{"formula": "thallium tetrathiophosphate", "sg": "#160", "xc": "r2SCAN meta-GGA", "magnetic moment [μB/atom]": 0.00}
{"formula": "Ba2 P2 Zn1", "sg": "#72", "xc": "r2SCAN meta-GGA", "negative of the reaction energy for O₂ uptake [eV per molecule]": 8.53, "first-step O₂ uptake by mass [%]": 15.9}
{"formula": "H2 Ru1 Ti2", "sg": "#139", "xc": "r2SCAN meta-GGA", "enthalpy of formation [eV/atom]": -0.60}
{"formula": "Br4 Pd1 Pt1", "sg": "#2", "xc": "HSE06 hybrid DFT", "calculated band-gap energy [eV]": 1.94}
{"formula": "Br6 Ge1 Hf1", "sg": "#148", "xc": "HSE06+D3", "volume [A^3/atom]": 28.7}
{"formula": "tetrafluorophosphorane", "sg": "#63", "xc": "r2SCAN+D4", "crystal density [g/cm^3]": 2.45}
{"formula": "Co1 N2 Sr2", "sg": "#139", "xc": "r2SCAN meta-GGA", "volume [A^3/atom]": 18.6}
{"formula": "Pd2 Sc1 Y1", "sg": "#225", "case": "(331) surface plane", "xc": "r2SCAN meta-GGA", "surface energy [J m-2]": 1.27}